DFT results

HSE06 hybrid DFT predicts that Pb substituting for Tl (site 2 of 2) in YTl2InBr6 (space group R3) (1 in 6) (remark: doubtful: it includes the strain energy of another functional's geometry) has a substitution energy of 1.96 eV.
PBEsol+SOC predicts that monoclinic NdY3S6 (space group P21/m, monoclinic) has a net magnetic moment of 0.30 μB per atom.
r2SCAN meta-GGA gives the (0 1 0) surface of orthorhombic SrAu2SnS4 (space group I222, orthorhombic) (11.4 Å film) an electron affinity of 3.94 eV.
PBEsol+DMFT gives ScRhAu2 (space group I-4m2) a largest lasting moment of a d shell in the paramagnet of 0.061 μB, a largest instantaneous moment of a d shell of 1.153 μB and a mass enhancement of the quasiparticles of 1.075.
HISS gives neutral antisite P on the Al sublattice (P_Al) (next to 1 As and 3 P) in monoclinic Ga3Al3P5As (space group P2, monoclinic) (24-atom cell) a calculated gap between filled and empty levels of 0.000 eV and a largest spin moment on one atom of 0.028 μB.
rMS-RPBEl predicts that tetragonal Ti3Rh2Pd (space group P4/mmm, tetragonal) has a density of states within about 0.2 eV of the Fermi level of 1.242 states/eV per atom.
r²SCAN+SOC predicts that a neutral N interstitial defect (N_i) in tetragonal NbPt12Zn3 (space group P4/mmm, tetragonal) (32-atom cell, from the pure elements) (remark: doubtful: it includes the strain energy of another functional's geometry) has a formation energy of 2.61 eV.
r2SCAN meta-GGA predicts that the (1 0 0) surface of tetragonal BaAu2GaAl (space group P4/nmm, tetragonal) (4.6 Å film) has a surface energy of 0.74 J/m².
r2SCAN meta-GGA gives Hf substituting for W (Hf_W) (site 1 of 2) in trigonal TaW2MoP4 (space group P3m1, trigonal) (1 in 8) a lattice constant a of 3.267 Å, a lattice constant c of 12.94 Å, a mean distance from the doped site to its 6 nearest neighbours of 2.529 Å and a change in volume per atom of 1.244 %.
r²SCAN+rVV10 gives neutral antisite In on the Au sublattice (In_Au) in tetragonal Ba2AuInO4 (space group P4/mmm, tetragonal) (32-atom cell, from the pure elements) a formation energy of 0.86 eV.
MS-PBEl predicts that a neutral Au vacancy defect (Vac_Au) in hexagonal HfAuZn4 (space group P6/mmm, hexagonal) (36-atom cell) has a density of states within about 0.4 eV of the Fermi level of 0.362 states/eV per atom.
HSE06 hybrid DFT gives YPt3As (space group I4mm) (remark: doubtful: it includes the strain energy of another functional's geometry) a formation energy of -1.02 eV per atom.
PET-OMAD-S (machine-learned potential) predicts that Cl substituting for Se (Cl_Se) (site 1 of 2) in trigonal Cd2HgSeTe2 (space group P3m1, trigonal) (1 in 6) has a substitution energy of -0.09 eV.
HSE06 hybrid DFT predicts that a (110) thin film of MgScRhPd (about 11 Å thick, with Li for the outermost Mg) has a calculated band gap of 0.00 eV.
DFT-LDA predicts that a sheet of Te2As2S (space group R-3m) (1 layer) has an electron affinity of 4.02 eV.
HSE06+D3(BJ) gives a neutral O interstitial defect (O_i) in monoclinic ZrSnS4 (space group C2/m, monoclinic) (36-atom cell) a calculated widest gap near the Fermi level of 1.911 eV and a calculated gap between filled and empty levels of 1.911 eV.
r2SCAN meta-GGA predicts that orthorhombic Ag2InGa2Sn3 (space group C222, orthorhombic) has a volume of 22.2 Å³ per atom.
HSEsol gives trigonal HfZr2S6 (space group P-31m, trigonal) a calculated band gap of 1.78 eV.
r2SCAN meta-GGA predicts that a neutral Bi vacancy defect (Vac_Bi) in monoclinic Ti4CuBi2 (space group C2/c, monoclinic) (28-atom cell) has a mean outward shift of the defect site's first shell of neighbours of -0.004 Å and a largest shift of a host atom of 0.171 Å.
vdW-DF3-opt2 gives the (11-20) surface of rhombohedral In3GaAsSb3 (space group R3m, rhombohedral) (11.2 Å film) an ionization potential of 4.79 eV.
r2SCAN meta-GGA gives tetragonal ZrV4IrGa2 (space group I4/mmm, tetragonal) a calculated band gap of 0.00 eV.
HSE06+D3(BJ) predicts that a neutral native O interstitial (O_i) in trigonal CaH2O2 (space group P-3m1, trigonal) (45-atom cell) has a calculated widest gap near the Fermi level of 5.715 eV and a calculated gap between filled and empty levels of 5.715 eV.
SevenNet-l3i5 (machine-learned potential) gives monoclinic MgZrTiO5 (space group C2/m, monoclinic) (remark: without LO-TO splitting) a highest zone-center phonon frequency of 725 cm⁻¹.
MACE-MPA-0 (machine-learned potential) gives hexagonal CaCuAs (space group P-62m, hexagonal) a formation energy of -0.70 eV per atom.